## Ca2MgRhO6 (space group R-3, #148), biaxial ε∥ = -1.2%, (0001) plane
DFT-PBEsol results
remark: not the ground state
density of states N(E) averaged over approximately EF ± 0.2 eV: 0.538 states/eV per atom
spin polarization near EF: 6.44 %
highest spin moment of any atom: 0.990 μ_B

## NbWPtCu (space group Pmm2, #25)
DFT-r2SCAN results
density of states N(E) averaged over approximately EF ± 0.2 eV: 0.646 states/eV per atom
average band velocity magnitude at EF: 4.115 10⁵ m/s